Relaxed structures from a DFT study of Ga on Al's site near the interface of amorphous Al2O3 on amorphous InGa3Zn2O8

They can include metastable forms and reference structures, such as a clean host or a free molecule. Learned potentials proposed many of the starting structures, and made any amorphous part.

A periodic cell (Al51Ga31In10O158Zn20, charge +1, net moment 1 μB), relaxed in r2SCAN:
270
Lattice="11 0 0 0 11 0 0 0 25.3497" pbc="T T T"
Ga 8.361 3.897 0.207
O 7.928 9.454 0.19
O 0.292 9.912 0.286
In 2.477 3.881 0.446
Zn 3.59 0.672 0.695
Zn 7.629 0.395 0.775
O 5.525 7.14 0.783
Ga 5.497 5.17 0.989
Ga 3.398 7.304 1.032
Ga 9.604 9.102 0.951
O 5.743 3.171 1.211
O 3.641 5.431 1.206
O 8.945 5.447 1.15
O 1.493 7.729 1.223
In 10.972 6.183 1.27
O 8.943 2.803 1.594
O 2.963 2.275 1.685
Zn 10.889 2.865 1.702
O 3.294 10.082 1.718
O 0.338 0.991 1.762
Zn 1.441 9.716 1.917
O 6.273 0.348 2.178
O 8.984 10.557 2.159
O 0.766 4.449 2.327
O 9.845 7.794 2.339
Ga 6.005 2.083 2.632
O 5.991 5.476 2.814
Zn 8.283 6.408 2.759
O 3.89 7.803 2.804
O 7.21 8.006 3.01
Ga 10.288 0.377 3.184
Zn 8.656 3.682 3.258
Ga 5.593 7.263 3.312
Ga 3.836 9.838 3.449
Ga 2.8 2 3.468
In 7.27 10.005 3.481
O 0.371 9.826 3.608
O 4.624 2.528 3.878
O 7.263 2.452 3.933
Zn 4.746 4.567 3.927
O 0.926 6.703 3.87
Ga 10.698 8.067 3.97
O 2.84 0.323 4.115
Ga 1.248 4.798 4.084
O 9.999 1.867 4.279
O 8.702 5.246 4.29
Zn 2.764 7.128 4.352
O 5.404 9.771 4.4
O 1.737 2.94 4.589
O 3.085 5.207 4.694
O 8.651 10.684 4.927
O 2.942 8.903 5.055
Zn 1.598 10.338 5.145
Ga 8.296 1.53 5.204
O 5.177 7.219 5.157
Ga 5.465 2.445 5.578
O 5.888 4.252 5.631
O 10.023 8.002 5.645
O 0.507 4.697 5.832
Zn 10.694 2.903 5.87
Ga 4.619 8.847 5.976
O 6.642 1.146 6.113
In 7.801 4.994 6.202
Zn 4.799 5.863 6.409
O 8.741 2.873 6.491
In 2.426 3.866 6.545
Zn 10.741 6.329 6.601
O 4.023 2.428 6.745
In 9.12 9.582 6.696
O 0.548 10.298 6.703
O 4.525 10.447 6.995
O 7.085 9.167 7.208
O 0.944 2.454 7.445
Ga 6.302 10.812 7.387
O 9.178 5.743 7.484
O 1.333 7.054 7.474
O 6.313 6.008 7.648
O 3.64 5.093 7.747
Zn 1.508 0.589 7.766
O 4.217 8.045 7.783
Ga 0.853 8.746 7.779
O 8.85 0.263 8.072
Ga 4.433 1.919 8.458
In 8.025 2.222 8.465
O 10.112 8.867 8.484
O 6.118 1.168 8.7
Zn 2.895 6.713 8.693
Ga 3.855 9.785 8.675
In 6.183 7.823 8.772
O 3.137 0.741 8.909
Ga 5.447 4.832 8.94
O 2.025 9.531 8.91
O 7.122 3.996 9.102
Ga 0.362 2.739 9.216
Zn 8.771 5.129 9.246
O 9.638 3.218 9.517
O 5.482 9.7 9.63
O 0.245 0.878 9.723
O 4.505 3.298 9.665
O 1.624 3.963 9.794
Ga 9.59 10.925 9.772
Ga 9.504 7.907 9.921
O 4.862 6.304 9.958
O 7.782 7.319 9.986
Zn 1.899 0.051 10.376
O 10.072 6.23 10.358
Zn 6.293 0.232 10.563
O 8.202 0.986 10.561
O 2.134 6.951 10.614
Ga 3.084 3.359 10.814
O 9.801 9.476 10.99
In 0.777 5.424 11.137
O 2.998 9.828 11.331
O 2.449 1.781 11.534
In 9.122 2.582 11.637
Zn 7.848 6.303 11.73
Ga 4.437 6.378 11.754
Ga 2.211 8.31 11.894
O 5.316 1.036 12.047
O 10.991 3.524 11.955
O 3.516 4.692 12.035
O 8.232 4.46 12.155
O 6.086 6.891 12.415
Zn 3.666 0.199 12.521
O 10.287 1.11 12.832
Ga 1.067 1.595 12.8
Ga 9.858 9.104 12.833
O 3.502 7.479 12.977
O 8.519 7.823 12.974
O 0.647 8.344 12.996
O 0.623 5.651 13.262
Ga 6.18 1.875 13.391
O 1.952 0.1 13.496
Ga 6.753 8.239 13.525
O 8.024 2.128 13.627
O 5.982 3.687 13.666
Al 0.044 4.064 13.658
Al 7.824 4.086 13.834
Zn 4.105 4.154 13.755
O 6.591 10.036 13.764
O 1.277 2.882 14.081
Al 0.724 7.06 14.256
O 9.723 10.032 14.417
Ga 9.452 0.955 14.578
O 9.559 4.048 14.605
O 7.513 5.597 14.803
Al 3.758 7.509 14.812
O 4.223 5.713 15.018
O 5.528 1.364 15.103
O 5.797 7.621 15.087
O 3.381 9.32 15.068
Al 2.011 10.487 15.119
O 2.106 6.793 15.262
O 10.366 7.284 15.326
Al 6.503 10.852 15.294
O 3.308 3.437 15.497
Al 5.894 5.798 15.622
Al 8.807 6.49 15.709
Al 1.469 2.514 15.842
O 8.093 0.376 15.908
O 10.562 1.909 15.903
Al 2.581 5.136 15.88
Al 9.973 9.003 15.906
O 2.317 0.959 16.034
O 0.697 9.666 16.039
Al 4.824 2.707 16.143
O 8.306 8.213 16.084
O 0.88 4.289 16.169
Al 9.883 3.585 16.396
O 5.857 4.132 16.479
O 5.781 9.822 16.508
Al 6.63 8.225 16.725
Al 4.108 9.395 16.697
O 8.167 2.886 16.947
O 9.061 5.206 16.947
O 4.109 7.68 16.977
O 6.737 6.382 17.185
Al 7.382 4.434 17.354
Al 8.06 1.223 17.47
O 4.393 1.95 17.637
O 2.71 5.333 17.627
O 2.959 10.201 17.649
O 1.622 2.519 17.807
Al 1.205 9.631 17.764
Al 2.768 1.032 17.905
Al 2.969 7.011 18.125
O 10.265 9.103 18.122
O 10.384 3.466 18.235
Al 1.253 4.338 18.203
O 1.479 7.957 18.234
O 6.63 0.634 18.333
O 9.445 0.812 18.498
O 6.953 8.556 18.454
O 0.972 0.192 18.609
Al 0.011 1.802 18.559
O 0.209 5.727 18.669
Al 7.337 6.849 18.93
Al 10.822 7.439 18.883
Al 9.539 5.03 18.991
O 7.601 4.782 19.085
O 9.091 6.866 19.145
Al 5.221 1.58 19.184
Al 6.475 10.078 19.364
Al 9.537 10.243 19.356
O 3.486 0.964 19.653
O 3.581 6.836 19.747
O 4.836 9.357 19.68
O 1.961 4.222 20.001
O 6.033 2.924 20.128
O 6.055 6.45 20.092
O 0.533 1.882 20.285
O 8.04 10.081 20.252
Al 1.077 0.14 20.487
Al 6.212 4.711 20.516
O 5.771 0.472 20.614
O 2.239 9.764 20.609
O 9.818 4.636 20.73
Al 3.026 5.476 20.675
O 0.276 7.509 20.688
Al 5.002 7.835 20.664
Al 3.922 10.534 20.672
O 10.554 10.248 20.775
Al 1.424 3.032 21.211
O 4.411 4.619 21.367
Al 6.602 1.816 21.485
Al 0.072 5.707 21.574
Al 1.881 8.256 21.59
O 1.804 6.329 21.708
O 6.334 8.544 21.67
O 3.681 8.151 21.928
Al 7.68 9.55 21.915
O 8.295 2.292 21.971
O 7.228 4.858 22.037
Al 8.843 4.088 22.133
O 2.778 2.436 22.234
O 1.091 0.387 22.285
O 0.613 4.049 22.394
O 4 10.931 22.489
Al 10.705 10.181 22.617
Al 4.188 3.422 22.669
O 9.185 9.056 22.727
O 5.682 2.486 22.843
O 9.917 6.084 22.804
O 7.154 0.076 22.864
Al 2.566 0.826 23.051
O 0.91 8.831 23.051
Al 8.482 1.297 23.469
Al 6.643 5.754 23.469
O 5.06 6.344 23.463
Al 4.29 7.872 23.533
Al 9.329 7.487 23.586
Al 5.435 10.797 23.564
O 10.012 0.471 23.874
O 9.319 3.777 23.895
Al 0.082 4.001 24.058
O 7.674 7.069 24.056
O 5.384 9.15 24.186
O 4.072 3.511 24.428
O 2.924 7.949 24.645
O 2.147 0.58 24.706
Al 5.734 2.609 24.771
O 6.68 4.554 24.839
Al 1.122 8.384 24.813
O 5.14 0.891 24.901
O 7.571 1.925 24.857
O 0.961 5.189 25.001
O 10.343 7.719 25.02
O 0.528 2.617 25.075
Al 0.442 0.768 25.245
Ga 6.655 8.202 25.165

A periodic cell (Al51Ga31In10O158Zn20, charge +2), relaxed in r2SCAN:
270
Lattice="11 0 0 0 11 0 0 0 25.3497" pbc="T T T"
Ga 8.352 3.871 0.209
O 7.929 9.449 0.199
O 0.295 9.895 0.288
In 2.488 3.868 0.422
Zn 3.598 0.664 0.693
O 5.506 7.121 0.715
Zn 7.629 0.386 0.759
Ga 9.609 9.092 0.945
Ga 5.499 5.161 0.987
Ga 3.392 7.285 1.038
O 5.764 3.176 1.215
O 3.641 5.413 1.221
O 8.923 5.431 1.159
O 1.493 7.71 1.229
In 10.961 6.169 1.257
O 8.969 2.794 1.599
O 2.973 2.275 1.684
Zn 10.917 2.858 1.702
O 3.297 10.091 1.744
O 0.357 0.98 1.768
Zn 1.446 9.697 1.914
O 6.282 0.347 2.177
O 8.996 10.549 2.159
O 9.847 7.781 2.341
O 0.74 4.461 2.357
Ga 6.021 2.081 2.633
O 5.984 5.491 2.813
Zn 8.277 6.406 2.752
O 3.904 7.793 2.808
O 7.199 8.005 2.969
Ga 10.301 0.371 3.18
Zn 8.674 3.679 3.248
Ga 5.598 7.267 3.343
Ga 2.801 2.002 3.463
Ga 3.844 9.858 3.47
In 7.284 10 3.465
O 0.381 9.815 3.614
O 4.629 2.524 3.873
O 7.275 2.458 3.936
Zn 4.734 4.551 3.897
O 0.933 6.708 3.91
Ga 10.693 8.065 3.971
O 2.845 0.338 4.145
Ga 1.245 4.814 4.103
O 10.01 1.848 4.295
O 8.702 5.245 4.282
Zn 2.759 7.15 4.348
O 5.42 9.759 4.402
O 1.762 2.973 4.588
O 3.118 5.237 4.752
O 8.641 10.673 4.932
O 2.968 8.912 5.066
Ga 8.295 1.52 5.203
O 5.227 7.234 5.193
Zn 1.599 10.332 5.153
Ga 5.455 2.437 5.58
O 5.867 4.251 5.619
O 10.011 7.988 5.646
Zn 10.693 2.888 5.875
O 0.499 4.693 5.856
Ga 4.645 8.867 5.998
O 6.642 1.151 6.123
In 7.784 4.956 6.17
Zn 4.753 5.854 6.369
O 8.738 2.876 6.488
In 2.416 3.85 6.567
Zn 10.726 6.328 6.604
In 9.106 9.569 6.695
O 0.535 10.289 6.7
O 4.021 2.436 6.756
O 4.541 10.459 7.014
O 7.068 9.153 7.21
O 0.936 2.449 7.449
Ga 6.323 10.818 7.413
O 9.136 5.753 7.462
O 1.324 7.048 7.471
O 6.272 6.01 7.609
Zn 1.482 0.577 7.785
O 3.65 5.107 7.75
O 4.213 8.05 7.794
Ga 0.839 8.744 7.782
O 8.814 0.253 8.07
Ga 4.429 1.908 8.464
In 8.023 2.229 8.467
O 10.098 8.86 8.483
O 6.119 1.183 8.714
Zn 2.889 6.742 8.707
Ga 3.852 9.797 8.691
In 6.177 7.826 8.789
O 3.13 0.735 8.913
Ga 5.394 4.832 8.927
O 2.017 9.53 8.906
O 7.103 4.043 9.019
Ga 0.348 2.747 9.223
Zn 8.766 5.16 9.258
O 9.621 3.239 9.51
O 5.493 9.708 9.632
O 0.23 0.877 9.704
O 4.494 3.296 9.665
O 1.624 3.961 9.786
Ga 9.573 10.925 9.77
O 4.859 6.31 9.949
O 7.797 7.245 9.948
Ga 9.505 7.906 9.935
O 10.12 6.235 10.31
Zn 1.888 0.059 10.385
Zn 6.292 0.242 10.58
O 8.199 1.005 10.552
O 2.163 6.948 10.623
Ga 3.073 3.348 10.822
O 9.775 9.478 10.989
In 0.791 5.424 11.149
O 3.001 9.828 11.316
O 2.433 1.769 11.528
In 9.127 2.578 11.653
Zn 7.811 6.305 11.748
Ga 4.403 6.385 11.748
Ga 2.202 8.322 11.902
O 5.304 1.049 12.045
O 10.987 3.532 11.954
O 3.504 4.689 12.032
O 8.221 4.465 12.136
O 6.057 6.92 12.389
Zn 3.673 0.184 12.528
O 10.287 1.096 12.828
Ga 1.068 1.573 12.813
Ga 9.846 9.106 12.842
O 8.494 7.835 12.949
O 3.485 7.484 12.981
O 0.632 8.338 12.984
O 0.631 5.65 13.265
Ga 6.174 1.883 13.393
O 1.958 0.08 13.495
Ga 6.732 8.254 13.521
O 8.022 2.13 13.614
O 5.982 3.698 13.645
Al 0.055 4.062 13.668
Al 7.824 4.092 13.826
Zn 4.103 4.153 13.757
O 6.576 10.05 13.754
O 1.284 2.869 14.073
Al 0.719 7.061 14.261
O 9.723 10.028 14.426
Ga 9.45 0.949 14.583
O 9.556 4.041 14.591
O 7.511 5.608 14.786
Al 3.751 7.507 14.815
O 4.218 5.713 15.012
O 5.523 1.372 15.101
O 5.786 7.623 15.077
O 3.379 9.315 15.072
Al 2.012 10.482 15.126
O 2.101 6.796 15.267
O 10.354 7.287 15.318
Al 6.495 10.858 15.292
O 3.307 3.435 15.496
Al 5.892 5.797 15.613
Al 8.796 6.496 15.715
Al 1.476 2.513 15.842
O 8.087 0.379 15.901
O 10.563 1.905 15.894
Al 2.576 5.136 15.88
Al 9.974 9 15.927
O 2.323 0.955 16.036
O 0.703 9.661 16.042
O 0.879 4.285 16.146
O 8.297 8.219 16.083
Al 4.817 2.706 16.152
Al 9.882 3.58 16.389
O 5.857 4.13 16.465
O 5.775 9.824 16.501
Al 6.62 8.227 16.717
Al 4.105 9.388 16.699
O 8.166 2.881 16.943
O 9.052 5.197 16.935
O 4.114 7.677 16.995
O 6.733 6.384 17.172
Al 7.377 4.424 17.349
Al 8.06 1.22 17.466
O 2.714 5.325 17.625
O 4.393 1.954 17.651
O 2.971 10.203 17.66
O 1.627 2.523 17.807
Al 1.208 9.628 17.77
Al 2.771 1.033 17.916
Al 2.965 7 18.139
O 10.268 9.109 18.116
O 10.386 3.465 18.225
Al 1.259 4.339 18.208
O 1.489 7.963 18.242
O 6.628 0.632 18.325
O 6.931 8.557 18.449
O 9.441 0.809 18.5
O 0.977 0.194 18.608
Al 0.01 1.802 18.561
O 0.207 5.739 18.608
Al 7.329 6.848 18.913
Al 10.832 7.45 18.928
Al 9.543 5.046 18.958
O 7.589 4.79 19.076
O 9.082 6.87 19.1
Al 5.225 1.579 19.197
Al 6.477 10.09 19.354
Al 9.539 10.238 19.355
O 3.496 0.953 19.666
O 4.848 9.351 19.713
O 3.569 6.822 19.773
O 1.949 4.247 20.02
O 6.044 2.927 20.128
O 6.063 6.462 20.103
O 8.036 10.046 20.247
O 0.541 1.881 20.281
Al 1.071 0.137 20.489
Al 6.239 4.71 20.512
O 5.804 0.474 20.618
O 2.22 9.743 20.611
O 9.846 4.694 20.689
Al 3.022 5.476 20.747
O 0.268 7.486 20.673
Al 4.977 7.811 20.662
Al 3.893 10.515 20.685
O 10.53 10.286 20.786
Al 1.401 3.041 21.219
O 4.443 4.618 21.382
Al 6.642 1.83 21.479
Al 0.117 5.783 21.543
Al 1.828 8.174 21.551
O 6.33 8.555 21.684
O 1.878 6.269 21.848
O 3.675 8.165 21.923
Al 7.698 9.573 21.926
O 8.326 2.331 21.971
O 7.259 4.87 22.032
Al 8.923 4.168 22.139
O 2.766 2.448 22.244
O 1.097 0.377 22.29
O 0.534 4.009 22.387
O 4.004 10.94 22.49
Al 10.713 10.172 22.614
Al 4.2 3.402 22.66
O 9.187 9.053 22.739
O 5.692 2.463 22.843
O 9.892 6.04 22.784
O 7.184 0.096 22.867
O 0.899 8.806 23.049
Al 2.565 0.829 23.052
O 5.087 6.393 23.427
Al 8.52 1.345 23.466
Al 6.665 5.749 23.458
Al 4.274 7.912 23.532
Al 5.454 10.834 23.546
Al 9.344 7.471 23.565
O 10.027 0.478 23.889
O 9.322 3.765 23.925
O 7.686 7.068 24.049
Al 0.086 3.984 24.062
O 5.409 9.17 24.152
O 4.093 3.518 24.422
O 2.158 0.568 24.71
O 2.934 7.966 24.665
Al 5.746 2.613 24.767
O 6.671 4.557 24.83
Al 1.123 8.373 24.803
O 5.154 0.894 24.912
O 7.581 1.936 24.864
O 0.963 5.176 25.006
O 10.344 7.696 25.016
O 0.554 2.61 25.087
Ga 6.664 8.206 25.142
Al 0.449 0.757 25.242

A periodic cell (Al51Ga31In10O158Zn20, charge -1, net moment 1 μB), relaxed in r2SCAN:
270
Lattice="11 0 0 0 11 0 0 0 25.3497" pbc="T T T"
Ga 8.356 3.909 0.216
O 7.926 9.45 0.176
O 0.296 9.901 0.268
In 2.487 3.879 0.43
Zn 7.628 0.39 0.748
Zn 3.605 0.668 0.68
O 5.53 7.152 0.764
Ga 9.606 9.097 0.925
Ga 5.504 5.181 0.975
Ga 3.409 7.313 1.011
O 8.938 5.46 1.15
O 5.761 3.178 1.201
O 3.648 5.437 1.181
O 1.498 7.722 1.2
In 10.972 6.181 1.257
O 8.955 2.811 1.594
O 2.98 2.274 1.672
Zn 10.9 2.854 1.697
O 3.296 10.084 1.709
O 0.347 0.977 1.756
Zn 1.441 9.705 1.901
O 8.991 10.557 2.136
O 6.279 0.353 2.162
O 0.769 4.447 2.316
O 9.852 7.799 2.321
Ga 6.018 2.088 2.623
O 5.99 5.484 2.801
Zn 8.286 6.408 2.758
O 3.895 7.803 2.791
O 7.216 8.008 3.006
Ga 10.288 0.372 3.179
Zn 8.69 3.67 3.272
Ga 5.598 7.269 3.307
Ga 3.838 9.84 3.44
Ga 2.808 2.002 3.455
In 7.28 10.01 3.466
O 0.38 9.822 3.6
O 4.632 2.529 3.867
O 7.271 2.457 3.926
Zn 4.755 4.569 3.924
O 0.931 6.706 3.851
Ga 10.699 8.066 3.959
O 2.847 0.325 4.108
Ga 1.252 4.798 4.072
O 9.999 1.881 4.261
O 8.709 5.25 4.287
Zn 2.767 7.131 4.341
O 5.41 9.766 4.383
O 1.744 2.943 4.574
O 3.088 5.213 4.683
O 8.673 10.687 4.906
O 2.953 8.904 5.047
Zn 1.604 10.336 5.14
Ga 8.299 1.529 5.2
O 5.185 7.217 5.151
Ga 5.465 2.444 5.575
O 5.888 4.253 5.624
O 10.023 7.995 5.635
O 0.505 4.702 5.816
Zn 10.693 2.906 5.867
Ga 4.635 8.848 5.968
O 6.641 1.133 6.091
In 7.809 4.996 6.2
Zn 4.808 5.863 6.41
O 8.738 2.876 6.487
In 2.428 3.873 6.542
Zn 10.744 6.329 6.597
O 4.02 2.424 6.739
In 9.124 9.58 6.689
O 0.559 10.29 6.704
O 4.537 10.445 6.989
O 7.082 9.158 7.191
O 0.941 2.464 7.438
Ga 6.318 10.814 7.385
O 9.187 5.74 7.492
O 1.335 7.049 7.479
O 6.324 6.004 7.648
Zn 1.51 0.603 7.75
O 3.65 5.094 7.751
O 4.226 8.04 7.773
Ga 0.857 8.743 7.789
O 8.833 0.259 8.069
Ga 4.43 1.916 8.454
In 8.028 2.231 8.473
O 10.115 8.873 8.496
O 6.118 1.17 8.696
Zn 2.899 6.714 8.7
Ga 3.863 9.78 8.665
In 6.193 7.822 8.769
O 3.135 0.728 8.899
Ga 5.449 4.83 8.944
O 2.04 9.5 8.929
O 7.124 4.002 9.131
Ga 0.365 2.739 9.214
Zn 8.774 5.135 9.255
O 9.643 3.225 9.529
O 5.485 9.697 9.629
O 0.246 0.873 9.714
O 4.502 3.291 9.668
O 1.625 3.96 9.807
Ga 9.588 10.918 9.77
Ga 9.514 7.912 9.939
O 4.865 6.308 9.959
O 7.789 7.321 9.992
Zn 1.895 0.031 10.364
O 10.075 6.232 10.38
Zn 6.299 0.233 10.561
O 8.204 0.985 10.566
O 2.147 6.941 10.634
Ga 3.085 3.352 10.822
O 9.812 9.476 11.011
In 0.778 5.417 11.155
O 2.997 9.826 11.344
O 2.452 1.766 11.536
In 9.129 2.58 11.645
Zn 7.852 6.303 11.734
Ga 4.435 6.381 11.754
Ga 2.209 8.309 11.908
O 10.996 3.52 11.981
O 3.526 4.687 12.043
O 5.321 1.038 12.052
O 8.235 4.461 12.163
O 6.087 6.895 12.415
Zn 3.668 0.204 12.519
O 10.29 1.091 12.842
Ga 1.069 1.575 12.801
Ga 9.864 9.106 12.857
O 3.509 7.482 12.986
O 8.52 7.825 12.986
O 0.65 8.338 13.016
O 0.632 5.647 13.286
Ga 6.188 1.874 13.398
O 1.963 0.09 13.511
Ga 6.755 8.239 13.531
O 8.031 2.123 13.637
O 5.993 3.686 13.675
Al 0.068 4.055 13.69
Zn 4.114 4.147 13.762
Al 7.835 4.086 13.84
O 6.593 10.036 13.77
O 1.3 2.858 14.078
Al 0.724 7.059 14.28
O 9.73 10.024 14.45
Ga 9.46 0.945 14.591
O 9.564 4.033 14.607
O 7.519 5.603 14.8
Al 3.766 7.509 14.817
O 4.229 5.712 15.021
O 5.532 1.364 15.113
O 5.793 7.62 15.09
O 3.395 9.313 15.088
Al 2.031 10.487 15.136
O 2.117 6.799 15.271
O 10.367 7.285 15.348
Al 6.503 10.85 15.302
O 3.322 3.435 15.502
Al 5.901 5.795 15.624
Al 8.802 6.499 15.729
Al 1.488 2.518 15.846
O 8.092 0.375 15.913
O 10.573 1.905 15.907
Al 2.585 5.137 15.884
O 2.335 0.965 16.043
Al 9.987 9.001 15.958
O 0.719 9.666 16.043
O 0.892 4.289 16.124
O 8.302 8.219 16.093
Al 4.828 2.703 16.159
Al 9.884 3.578 16.397
O 5.862 4.13 16.48
O 5.781 9.817 16.508
Al 6.627 8.223 16.734
Al 4.114 9.38 16.724
O 8.164 2.878 16.95
O 9.05 5.19 16.935
O 4.122 7.67 17.012
O 6.739 6.382 17.179
Al 7.382 4.425 17.363
Al 8.056 1.218 17.476
O 2.725 5.324 17.627
O 4.4 1.955 17.659
O 2.97 10.211 17.654
O 1.639 2.539 17.807
Al 1.218 9.634 17.773
Al 2.775 1.037 17.921
O 10.273 9.123 18.099
O 10.393 3.469 18.218
Al 1.264 4.358 18.226
Al 2.966 6.998 18.155
O 1.496 7.968 18.228
O 6.627 0.624 18.326
O 9.451 0.82 18.491
O 6.936 8.555 18.459
O 0.982 0.209 18.595
Al 0.018 1.812 18.551
O 0.206 5.75 18.56
Al 7.34 6.851 18.93
Al 10.845 7.446 18.945
Al 9.56 5.069 18.951
O 7.6 4.791 19.083
O 9.084 6.88 19.088
Al 5.231 1.567 19.209
Al 9.548 10.25 19.347
Al 6.473 10.078 19.384
O 3.497 0.946 19.669
O 4.825 9.363 19.665
O 3.554 6.827 19.788
O 1.947 4.266 20.03
O 6.057 2.925 20.12
O 6.052 6.455 20.088
O 8.053 10.077 20.232
O 0.553 1.894 20.267
Al 1.074 0.151 20.484
Al 6.234 4.713 20.517
O 5.818 0.478 20.621
O 2.195 9.745 20.585
O 9.876 4.711 20.672
O 0.286 7.501 20.665
Al 5 7.84 20.656
Al 3.869 10.48 20.678
Al 3.019 5.494 20.788
O 10.53 10.321 20.778
Al 1.392 3.058 21.219
O 4.45 4.608 21.367
Al 6.658 1.836 21.478
Al 0.143 5.83 21.526
Al 1.824 8.151 21.531
O 6.344 8.579 21.636
O 1.898 6.249 21.919
O 3.678 8.217 21.895
Al 7.699 9.572 21.901
O 8.339 2.349 21.969
O 7.27 4.882 22.025
Al 8.96 4.223 22.14
O 2.765 2.464 22.236
O 1.103 0.392 22.281
O 0.503 3.988 22.392
O 4.003 10.955 22.472
Al 10.717 10.176 22.598
Al 4.203 3.413 22.656
O 9.191 9.058 22.721
O 5.7 2.481 22.833
O 9.883 6.042 22.759
O 7.19 0.104 22.853
Al 2.57 0.844 23.042
O 0.903 8.821 23.034
Al 6.648 5.761 23.445
O 5.077 6.389 23.425
Al 8.523 1.356 23.457
Al 9.339 7.474 23.548
Al 4.276 7.904 23.495
Al 5.455 10.823 23.526
O 10.029 0.483 23.875
O 9.318 3.787 23.934
O 7.684 7.072 24.035
Al 0.083 3.984 24.067
O 5.392 9.173 24.149
O 4.089 3.509 24.417
O 2.938 7.978 24.638
O 2.159 0.58 24.698
Al 5.751 2.614 24.758
O 6.674 4.57 24.826
Al 1.128 8.377 24.782
O 5.155 0.894 24.886
O 7.58 1.935 24.852
O 0.962 5.179 24.997
O 10.347 7.702 24.992
O 0.546 2.608 25.084
Ga 6.652 8.207 25.124
Al 0.449 0.76 25.233
